First-principles data

Compound  Case  Method  Remark  Result
Ni(tmeda)Cl2 adsorbed on Al/Ni-terminated NiAl(110) precovered with 11.0 H per nm²  1.64 nm² cell, tmeda: tetramethylethylenediamine  rev-vdW-DF2  this method missed its lab check on clean surfaces  adsorbate binding energy (negative = attractive) -1.80 eV; ΔE_ads relative to the clean surface (positive = weaker adsorption) -0.19 eV
chd adsorbed on Ru(0001) precovered with 11.8 H per nm²  1.02 nm² cell, chd: 1,3-cyclohexadiene  RPBE//rev-vdW-DF2  the same calculation in rev-vdW-DF2 missed its lab check on clean surfaces  adsorbate binding energy (negative = attractive) 0.07 eV; ΔE_ads relative to the clean surface (positive = weaker adsorption) 0.79 eV
AlH2(EtCp) adsorbed on Al/Ru-terminated RuAl(110)  -  optB88-vdW//rev-vdW-DF2  the same calculation in rev-vdW-DF2 missed its lab check; an adsorbate's ring lies on the surface, and has nearly left its metal  adsorbate binding energy (negative = attractive) -4.16 eV; E_form (ref. Al(s), CH4(g), H2(g)) 3.38 eV
C2H2 on Al-terminated θ-CuAl2(001) with 5.5 preadsorbed N atoms per nm²  1.46 nm² surface supercell  optB88-vdW//rev-vdW-DF2  the same calculation in rev-vdW-DF2 missed its lab check on clean surfaces; the surface itself rearranges; the layer rearranges into a higher form than its reference, and a lower one may exist; an adsorbed state may be short-lived  adsorbate binding energy (negative = attractive) -2.34 eV; ΔE_ads relative to the clean surface (positive = weaker adsorption) -0.09 eV
WO2Cl2 adsorbed on Si-terminated tetragonal WSi2(112) precovered with 18.5 W per nm²  1.24 nm² cell  r2SCAN+rVV10//rev-vdW-DF2  the same calculation in rev-vdW-DF2 missed its lab check on clean surfaces; the surface itself rearranges; an adsorbed state may be short-lived; it may split as it lands; the layer is metastable  adsorbate binding energy (negative = attractive) -8.59 eV
EtSH adsorbed on Ge(110), with one H on each top Ge atom  coverage 0.74 per nm², intact  HSE06-D3//r2SCAN+rVV10  not checked against measurements  electronic adsorption energy ΔE_ads, exothermic negative -0.35 eV
bare m-WO3(001) with adsorbed WF6  adsorbed as the whole molecule, 0.92 per square nanometre  RPBE-D3//r2SCAN+rVV10  not checked against measurements  electronic adsorption energy ΔE_ads, exothermic negative -0.49 eV
HNMe2 adsorbed on bare 4H-SiC(11-20)  adsorbed as the whole molecule, 0.93 per square nanometre  r2SCAN+rVV10  this method missed its lab check  electronic adsorption energy ΔE_ads, exothermic negative -2.37 eV
MoH2Cp2 adsorbed on Mo(110) precovered with 11.4 O per nm²  1.75 nm² cell  r2SCAN+rVV10//rev-vdW-DF2  the same calculation in rev-vdW-DF2 missed its lab check on clean surfaces; an adsorbate's ring lies on the surface, and has nearly left its metal; the layer has a lower arrangement that the search missed  adsorbate binding energy (negative = attractive) -2.68 eV
H2* on bixbyite Y2O3(111) fluorinated with 3.1 bridging F per nm²  adsorbed as the whole molecule, 0.52 per square nanometre  RPBE-D3//r2SCAN+rVV10  not checked against measurements  electronic adsorption energy ΔE_ads, exothermic negative -0.15 eV
NO adsorbed on Si(111), with one Cl on each top Si atom  coverage 0.87 per nm², intact  r2SCAN+rVV10  not checked against measurements; the gap nearly closes, so it's sensitive to the cell and method; at best metastable, as a reacted form is lower in r2SCAN+rVV10  electronic adsorption energy ΔE_ads, exothermic negative -0.11 eV
WF6 adsorbed on fluorinated α-Al2O3(0001), with 5.1 terminal F and 5.1 bridging F per nm²  coverage 0.73 per nm², intact  HSE06-D3//r2SCAN+rVV10  not checked against measurements  electronic adsorption energy ΔE_ads, exothermic negative -0.58 eV
NH3 on PF3-precovered Ir(111) (2.9 PF3/nm²)  1.03 nm² surface supercell  RPBE//rev-vdW-DF2  the same calculation in rev-vdW-DF2 missed its lab check on clean surfaces  adsorbate binding energy (negative = attractive) -0.75 eV; ΔE_ads relative to the clean surface (positive = weaker adsorption) -0.01 eV
cyclo[C(CH2)CHCHCHCH] species on the Al-terminated (110) face of D0₂₃-ZrAl3  -  optB88-vdW//rev-vdW-DF2  the same calculation in rev-vdW-DF2 missed its lab check  adsorbate binding energy (negative = attractive) -1.96 eV; E_f (vs. CH4(g), H2(g)) 5.81 eV
MoCl5 adsorbed on fluorinated monoclinic HfO2(001) with 7.6 bridging F per nm²  adsorbed as the whole molecule, 0.95 per square nanometre  rev-vdW-DF2//r2SCAN+rVV10  not checked against measurements; one of several forms of this termination; the surface is metastable, as it has a lower form  electronic adsorption energy ΔE_ads, exothermic negative -1.32 eV
NH2 on hexagonal La2O3(0001) after fluorination, bearing 15.0 F per square nanometre  adsorbed as the whole molecule, 0.83 per square nanometre  HSE06-D3//r2SCAN+rVV10  not checked against measurements; one of several forms of this termination; the surface is metastable, as it has a lower form  electronic adsorption energy ΔE_ads, exothermic negative -0.72 eV
NiCp2 adsorbed on Ni/Si-terminated NiSi(111) precovered with 5.2 CH3 per nm²  1.54 nm² surface supercell  r2SCAN+rVV10//rev-vdW-DF2  the same calculation in rev-vdW-DF2 missed its lab check on clean surfaces  adsorbate binding energy (negative = attractive) -0.38 eV; ΔE_ads relative to the clean surface (positive = weaker adsorption) 1.39 eV
SiH2Cl2 adsorbed on bare diamond(100), with symmetric dimers (2×1)  coverage 0.99 per nm², intact  HSE06-D3//r2SCAN+rVV10  the same calculation in r2SCAN+rVV10 missed its lab check; at best metastable, as a reacted form is lower in r2SCAN+rVV10  electronic adsorption energy ΔE_ads, exothermic negative -0.43 eV
SiH2I2 adsorbed on a silicon-terminated CoSi2(111) slab precovered with 6.3 iodine atoms per nm²  1.12 nm² surface supercell  RPBE//rev-vdW-DF2  the same calculation in rev-vdW-DF2 missed its lab check on clean surfaces; the layer has a lower arrangement that the search missed  adsorbate binding energy (negative = attractive) 0.51 eV; ΔE_ads relative to the clean surface (positive = weaker adsorption) 0.27 eV
PH3 on AlN(0001) covered by F at three-quarters of a monolayer, counted per top Al atom  adsorbed as the whole molecule, 1.00 per square nanometre  RPBE-D3//r2SCAN+rVV10  not checked against measurements; the slab has an unscreened polarization field; a bond of the surface opens  electronic adsorption energy ΔE_ads, exothermic negative -1.76 eV
Hf(CH3O)(MeCp)2(CH3) adsorbed on Hf/N-terminated HfN(100)  -  optB88-vdW//rev-vdW-DF2  the same calculation in rev-vdW-DF2 missed its lab check  adsorbate binding energy (negative = attractive) -2.52 eV; formation energy w.r.t. Hf(s) + CH4(g) + H2O(g) + H2(g) 8.50 eV
SiH2I2* on CsCl-structured RuSi(110), Ru/Si-terminated, precovered with 12.3 O nm⁻²  0.97 nm² surface supercell  RPBE//rev-vdW-DF2  the same calculation in rev-vdW-DF2 missed its lab check on clean surfaces; the surface itself rearranges; the layer rearranges into a lower form than its reference; it may split as it lands; the search may have missed a lower arrangement of the layer; may include a further rebuilding of the surface  adsorbate binding energy (negative = attractive) 0.34 eV
SiMe3(OMe) adsorbed on bare monoclinic ZrO2(-111)  adsorbed as the whole molecule, 0.75 per square nanometre  rev-vdW-DF2//r2SCAN+rVV10  not checked against measurements; at best metastable, as a reacted form is lower in r2SCAN+rVV10  electronic adsorption energy ΔE_ads, exothermic negative -1.09 eV
iPrOH adsorbed on fluorinated wurtzite ZnO(10-10), with 11.9 F per nm²  adsorbed as the whole molecule, 0.75 per square nanometre  ωB97M-V//r2SCAN+rVV10  not checked against measurements; the surface is metastable, as it has a lower form; a bond of the surface opens  electronic adsorption energy ΔE_ads, exothermic negative -1.22 eV